DFT results

Compound  Space group  System  Method  Remark  Result  measured
Mg2YAs2  -  slab model of the (11-20) surface, ~11 Å thick, indexed on the ordered crystal's axes  BLYP  -  D(E) averaged from about 0.2 eV below to about 0.2 eV above E_F 0.433 states/eV per atom  -
hexagonal YAlCO (11-20)  P6_3mc  8.6 Å thick  HSE06  -  calculated bandgap energy 2.02 eV  -
orthorhombic SnS  Pnma  substitutional Rh on the Sn site, 1 out of 16  HSE06  -  substitution energy E_sub 0.86 eV  -
orthorhombic Ca2Pb (100)  Pnma  18.4 Å thick  vdW-DF2  doubtful: the gap is so narrow that the bands may be crossed or inverted  calculated E_g (direct) 0.430 eV  bulk Ca2Pb (PbCl2 type, Pnma): band gap 0.46 eV
trigonal Fe5Co7  P3m1  -  PBEsol  doubtful  D(E) averaged from about 0.4 eV below to about 0.4 eV above E_F 1.391 states/eV per atom; spin polarization near E_F -9.27 %; largest local magnetic moment (spin contribution) 2.115 μ_B  -
tetragonal CeSnS4  P4/mmm  -  PBEsol  -  volume 22.3 A^3/atom  -
tetragonal RbScO2 (110)  I-42d  10.5 Å thick  HSE06  -  surface energy per unit area 0.99 J/m^2  -
hexagonal LaH3O3 (0001)  -  7.6 Å thick  HISS  -  E_vac − E_VBM 7.26 eV  -
monoclinic HfTiNb4Ga6  C2/m  -  MACE-MPA-0 (machine-learned potential)  -  VRH shear modulus G 54.01 GPa; E_Hill 144.4 GPa; maximum zone-centre phonon frequency ω_max of the modelled cell 237.4 cm^-1; ΔE_mix vs. Cmmm TiNb2Ga3 and Cmmm HfNb2Ga3 5.530 meV/atom; ν_VRH 0.336; polycrystalline longitudinal sound velocity 5.103 km s⁻¹  -
NaLaTi2O6  R3  neutral Ti-on-La antisite, 40-atom cell, from the pure elements  LDA  doubtful: it includes the strain energy of another functional's geometry  ΔE_f 3.57 eV  -
orthorhombic Rb2AgVSe4 (100)  Fddd  4.4 Å thick  HISS  -  largest local magnetic moment (spin contribution) 2.502 μ_B  -
hexagonal Mg2Pd3Sn3 (10-11)  P6_3/mcm  10.9 Å thick  PBEsol  -  D(E) averaged from about 0.2 eV below to about 0.2 eV above E_F 0.389 states/eV per atom  -
monoclinic Zr5NbC5  C2/m  -  SevenNet-0 (machine-learned potential)  -  K_0 215 GPa  -
corundum-type V2O3  R-3c  -  r2SCAN  -  formation energy -2.64 eV atom⁻¹  formation enthalpy -1226 kJ/mol (karelianite, 298 K)
CrPd3Cu3  -  slab model of the (0001) surface, thickness: approx. 11 Å, indexing: ordered cell, substitution: Mn for outermost Cr  PBEsol  -  electron work function 4.94 eV  -
RuNbO4  P-421m  (100) surface, 9.6 Å film  r2SCAN  -  D(E) averaged from about 0.2 eV below to about 0.2 eV above E_F 0.308 states/eV per atom  -
tetragonal AuAg2SiSe4 (100)  I-42m  14.4 Å thick  r²SCAN+SOC  doubtful: it includes the strain energy of another functional's geometry  surface energy per unit area 0.28 J/m^2  -
rhombohedral ordered ZrW0.5Mo1.5  R-3m  neutral W on the Zr site, 24-atom cell, chemical potentials of the pure elements  HSE06  doubtful: it includes the strain energy of another functional's geometry  ΔE_f 1.78 eV  -
hexagonal ZrPo (10-10)  P6_3/mmc  9.8 Å thick  r2SCAN  -  nearest-neighbor distance averaged over all atoms 2.898 Å; vertical distance between the film's topmost and bottommost nuclei 8.771 Å; shortest nearest-neighbor distance 2.816 Å  -
Mg15Si  P-6m2  neutral N interstitial, 48-atom cell  revTPSS  -  D(E) averaged from about 0.4 eV below to about 0.4 eV above E_F 0.394 states/eV per atom  -
ZrCo2Zn  P4/mmm  neutral Co vacancy, 32-atom cell  HSE06  -  D(E) averaged from about 0.4 eV below to about 0.4 eV above E_F 0.289 states/eV per atom  -
Pt5ZnAl2  Cmmm  neutral Al-on-Zn antisite, 32-atom cell, from the pure elements  PBEsol  -  ΔE_f -1.09 eV  -
tetragonal PtNiAl2  I-4m2  substitutional Zn on the Pt site, 1 out of 9  MACE-MPA-0 (machine-learned potential)  -  substitution energy E_sub 1.63 eV  -
NiHfAs2  -  slab model of the (100) surface, thickness: approx. 10 Å, indexing: ordered cell, substitution: Bi for outermost As  LDA  -  electron work function 4.15 eV  -